DFT results

| crystal | space group | functional | largest atomic moment [μB] | magnetisation [T] | lead of parallel spins over the best other order [meV per magnetic atom] |
|---|---|---|---|---|---|
| trigonal CsCrH$_3$ | P3$_1$21, no. 152 | r²SCAN | 2.74 | 0.59 | 29 |